First-principles data

When a neutral S vacancy (site 5 of 5) in a sheet of W3S5Se (27-atom cell) is calculated with DFT (PBEsol) (remark: doubtful), the ionization potential is 5.43 eV.
We ran DFT-LDA on the (10-10) wurtzite ZnSe surface (3.5 Å film) and found that its ionization potential is 5.93 eV. Experimentally, ZnSe (F-43m) has an ionisation energy of 6.82 eV (vacuum-cleaved surface).
We ran DFT (PBEsol) on the (110) surface of chalcopyrite MgSiN2 [I-42d] (9.8 Å film) and found that its ionization potential is 5.36 eV.
When a neutral Sn-on-Se antisite (SnSe) (next to 1 Pt and 2 Sn) in a sheet of Sn2ZrPtS4Se4 (36-atom cell) is calculated with r²SCAN+rVV10 (remark: doubtful), the ionization potential is 5.98 eV.
When the (100) ordered Mg0.5Zn0.5O surface [Pmn2_1, #31] (4.9 Å film) is calculated with HSE06@PBE, the ionization potential is 7.13 eV.
When the (110) ordered Rb0.5Na0.5F surface [P4/mmm, #123] (10.6 Å film) is calculated with DFT-LDA, the ionization potential is 5.76 eV.
When the (100) surface of ZrTiO4 [I-4m2] (3.9 Å film) is calculated with DFT (PBEsol), the ionization potential is 7.21 eV.
When the (100) surface of Li2VAlO4 [Pmmn] (6.0 Å film) is calculated with DFT (PBEsol), the ionization potential is 2.60 eV.
We ran SCAN on the (100) In4AlP2As3 surface [C2, #5] (14.0 Å film) and found that its ionization potential is 4.61 eV.
When the (010) surface of Zn2SiO4 [Pbam] (9.4 Å film) is calculated with r²SCAN+D3(BJ), the ionization potential is 5.77 eV.
We ran DFT (PBEsol) on the (110) surface of zinc-blende SnC [F-43m] (8.9 Å film, hydrogen-capped) and found that its ionization potential is 4.50 eV.
When the (11-20) surface of La2FeAlO6 [R-3] (11.1 Å film) is calculated with DFT (PBE) (remark: not the ground state), the ionization potential is 4.85 eV.
We ran DFT-LDA on a 2D sheet of WSeTe [P6_3mc, #186] (1 layer) (remark: doubtful) and found that its ionization potential is 5.76 eV.
When the (100) In3P2As surface [I-4m2, #119] (8.5 Å film) is calculated with LAK, the ionization potential is 5.43 eV.
When the (010) LiInSe2 surface [Pna2_1, #33] (8.6 Å film) is calculated with r²SCAN+rVV10, the ionization potential is 6.30 eV.
We ran DFT (PBE) on the (010) AlBNP surface [Cm, #8] (7.7 Å film) and found that its ionization potential is 4.49 eV.
We ran DFT-LDA on the (11-20) BeMgO2 surface [P3m1, #156] (6.1 Å film) and found that its ionization potential is 5.96 eV.
We ran r²SCAN+rVV10 on the (010) orthorhombic PdS2 surface [Pbca, #61] (8.4 Å film) and found that its ionization potential is 5.11 eV.
When the (100) surface of Cs2Se3 [Cmc21] (16.2 Å film) is calculated with DFT (PBE), the ionization potential is 4.39 eV.
When a sheet of WSSe is calculated with DFT (PBE) (remark: doubtful), the ionization potential is 5.11 eV.
When a 2D sheet of AlOCl [Pmmn, #59] (3 layers) is calculated with DFT-LDA, the ionization potential is 7.89 eV.
We ran WC on the (11-20) GaAl2Sb3 surface [P3m1, #156] (6.5 Å film) and found that its ionization potential is 4.75 eV.
We ran revPBE on the (11-20) CaGaGeH surface [P3m1, #156] (6.2 Å film) and found that its ionization potential is 3.97 eV.
When the (11-20) KCaCO3F surface [P-6m2, #187] (5.2 Å film) is calculated with r2SCAN meta-GGA, the ionization potential is 5.91 eV.
We ran DFT-LDA on a sheet of Ga2TeSe [R3m] (1 layer) (remark: doubtful) and found that its ionization potential is 5.20 eV.
When the (10-10) wurtzite AlAs surface (14.0 Å film) is calculated with PBE+D3(BJ)+SOC, the ionization potential is 5.25 eV. As measured, AlAs (F-43m) has an ionisation energy of 6 eV.
We ran HSE06@PBE on a 2D sheet of 3R-MoSSe (1 layer) (remark: doubtful) and found that its ionization potential is 5.42 eV.
When the (110) LiVF4 surface [I4_1/a, #88] (6.9 Å film) is calculated with DFT (PBE), the ionization potential is 5.02 eV.
When the (001) layered perovskite K2MnF4 surface (6.6 Å film) is calculated with DFT-LDA, the ionization potential is 2.31 eV.
When a 2D sheet of BiSbSeTe2 [R3m, #160] (2 layers) is calculated with PBE+D4 (remark: doubtful), the ionization potential is 4.96 eV.
When a 2D sheet of CdTeMoO6 [P-42_1m, #113] (2 layers) is calculated with PBE+D3(BJ), the ionization potential is 8.04 eV.
We ran r2SCAN meta-GGA on the (010) InGa2Al2As5 surface [Cm, #8] (4.1 Å film) and found that its ionization potential is 5.64 eV.